At the HISS level, substitutional Ru on the Ti site (RuTi) in rutile TiO2 (P42/mnm) (total magnetic moment 3 μB for q = +1 and 2 μB for q = 0, metastable configuration at q = +1) (remark: depends on the cell's size) shows a configuration coordinate displacement ΔQ for the +1/0 transition of 1.22 amu^½ Å and a largest single-atom relaxation between charge states +1 and 0 of 0.08 Å.
According to transition-state theory on r2SCAN+rVV10, the reaction Si(SiH3)4(g) → Si(SiH3)3* + SiH3* (dissociative adsorption) at the two atoms of one dimer (bare Ge and bare Ge) on otherwise H-covered Ge(001)-2×1 (2.56 nm² cell) (remark: this method missed its lab check on barriers; a lower path may exist) has a log10 of the rate constant in s⁻¹ from the adsorbed state at 300 °C of 4.9, a log10 of the rate constant in s⁻¹ from the adsorbed state at 400 °C of 6.0 and a log10 of the rate constant in s⁻¹ from the adsorbed state at 500 °C of 6.8.
According to harmonic transition-state theory on rev-vdW-DF2, O transfer to the surface (MoO2Br2* → MoOBr2* + O*) on the Si-terminated (112) slab of tetragonal MoSi2 with a preadsorbed Br layer of 6.5 atoms nm⁻² (surface cell area 1.24 nm²) (remark: this method missed its lab check on clean surfaces' barriers; the layer has a lower arrangement that the search missed; the saddle has no imaginary mode on a rigid slab; the surface itself rearranges; may be too fast, as any rise to the separated fragments isn't counted) has a decadic logarithm of the reactive sticking coefficient at 300 °C in the absence of blocking by the layer of -0.2.
At the transition-state theory with Eckart tunneling on ωB97M-V//ωB97X-D3(BJ) level, the gas-phase protolysis Ti(CH3)Cl3 + CH3CH(CH3)OH → Ti(CH3CH(CH3)O)(CH3)Cl2 + HCl (remark: this method missed its lab check on rates) shows a log10 P_rxn (per collision, T = 100 °C, high-pressure limit) of -7.5, a log10 P_rxn (per collision, T = 200 °C, high-pressure limit) of -7.3, a log10 P_rxn (per collision, T = 300 °C, high-pressure limit) of -7.1 and a log10 P_rxn (per collision, T = 400 °C, high-pressure limit) of -7.0.
According to TASK, the N-decorated V_O near the interface between the (001) face of monoclinic HfO2 and amorphous SiO2 (2.5 Å from interface 1 in m-HfO2) (remark: one site in one model; one charge is only metastable; includes a wider rearrangement of the stack; the same calculation in HSE06 missed its lab check) has an E(+5/+4) − E_v, m-HfO2 of -0.24 eV.
At the r2SCAN+rVV10 level, the ligand transfer F* + HBr → Br* + HF, which hands Br to a top Sc atom (originally bonded to 5 F) on fivefold site on the (100) surface of ScF3 (1.62 nm² surface cell) (remark: this method missed its lab check on barriers; a higher saddle may lie on the way; a lower path may exist; a more strongly bound state lies off this path; the saddle covers only a later part of the step; the saddle may be that of another motion) shows an overall activation energy with desorption included, taken as the largest climb from any state to a later one of 0.97 eV.
At the LAK on r2SCAN geometries level, an O atom (bonded to 4 Zn at 1.95 to 2.01 Å) in amorphous InGaZnO_x (In/Ga/Zn molar ratio 1/1/4) (non-defective cell, melt-quench realization 5) (remark: such values missed their lab check; a learned potential made the glass) shows a C_Q(¹⁷O) of -1.68 MHz.
According to rev-vdW-DF2, palladium replacing one titanium atom 4.5 Å below the silicon-terminated (021) face of C49-TiSi2 (setting with a < c < b) (remark: this method missed its lab check on pure metals; the real surface would probably be partly covered by its own adatoms) has a formation energy of substitutional Pd on the Ti site (referenced to the elemental solids) of 2.42 eV.
At the DD-RSH-CAM level, interstitial Ta (Ta_i) in ordered Mg0.5Zn0.5O (Pmc21) (chemically ordered alloy) (remark: a lower state may be missing; spin-orbit coupling matters here, and is left out; less sure for a partly filled d or f shell; an unsure finite-size correction; the host's gap may be too wide; the guest may have taken a host atom's site; this method missed its lab check) shows a charge-state transition level (5+/3+) referenced to the VBM of 3.60 eV and a charge-state transition level (5+/3+) under the CBM of 2.13 eV.
At the HSE06 level, the Ca–C complex (CaHf–CO) in monoclinic HfO2 (P21/c) (ground-state configuration in each charge state) (remark: the pair may not be bound; the supercell may bias an open shell's anisotropy; its two charges lie on unlike sites or axes; not checked against measurements) shows a thermodynamic transition level ε(-1/-3) relative to the valence band maximum at a hydrostatic volumetric strain of -1.5% of 3.822 eV, a thermodynamic transition level ε(-1/-3) relative to the valence band maximum at a hydrostatic volumetric strain of +1.5% of 3.710 eV, a (-1/-3) charge transition level above the VBM at -2% biaxial strain in the (001) plane of 3.849 eV, a (-1/-3) charge transition level above the VBM at +2% biaxial strain in the (001) plane of 3.712 eV, a (-1/-3) charge transition level above the VBM at -1% strain under uniaxial stress along [100] of 3.785 eV and a (-1/-3) charge transition level above the VBM at +1% strain under uniaxial stress along [100] of 3.741 eV.
At the PBEsol on r2SCAN geometries level, an extra Co atom in amorphous TeO2 (charge -1, Fermi level at mid-gap, mean over cells' lowest sites) (remark: not checked against measurements; a learned potential made the glass; charge or spin leaves the guest in some cells) shows a solution energy referenced to bulk Co of 1.75 eV and a solution energy relative to a free Co atom of -4.07 eV.
According to RPBE on rescaled r2SCAN geometries, S interstitial migration in Ni-Al compound Ni3Al (Pm-3m) (remark: not checked against measurements; run without spin, though r2SCAN would give the crystal moments) has a migration barrier for 3D diffusion without ZPE correction of 1.61 eV and a ZPE-corrected 3D migration barrier (ZPE from r2SCAN) of 1.57 eV.